formula  case  theory  remark  binding energy E<sub>b</sub> of the tungsten 4f7/2 level with respect to the Fermi energy after calibration to one experimental line [eV]  XPS chemical shift of W 4f7/2 from the substrate component [eV]  W 4f7/2 core-level shift excluding final-state screening, relative to the same line of the substrate [eV]  relaxation contribution to the W 4f7/2 chemical shift with respect to the substrate peak [eV]
bare W(110) surface  surface W atom (bonded to 10 W, and to F of the adsorbate; 0.3 Å above the adsorbate-free surface's top heavy atom) beside reacted hexafluorobutadiene (split into 3 × F (on W) and C4F3 (on W)), surface coverage 0.88 nm⁻²  r²SCAN ΔSCF on r²SCAN+rVV10 geometries  its lab check passed, but had no case like this; other products may be lower  31.84  0.45  0.56  -0.11